Simulation summary

* Ru4O3F9 [No. 1]: r2SCAN Pugh's ratio B/G 1.31, longitudinal sound velocity 4.63 km s⁻¹, transverse sound velocity 2.84 km s⁻¹, mean sound velocity vm 3.14 km s⁻¹, TD 407 K, minimum lattice contribution to the thermal conductivity 1.1 W m-1 K-1
* NaTl3Pu2Se6 (sodium thallium plutonium selenide) [No. 12]: r2SCAN+rVV10 me* along b 6.6 m0, effective mass of electrons at an angle of 3° to the crystallographic a axis 20 m0
* Mg-Hf-Pd compound Mg2HfPd3 [No. 123]: r2SCAN hafnium 5d occupation number per atom 2.9, normalized first moment of the occupied Hf 5d projected density of states about EF -3.16 eV, palladium 4d occupation number per atom 9.4, normalized first moment of the occupied Pd 4d projected density of states about EF -3.59 eV
* V3Si2 (vanadium silicide) [No. 127]: r2SCAN shortest Si–Si distance 2.34 Å, shortest V–Si bond length 2.41 Å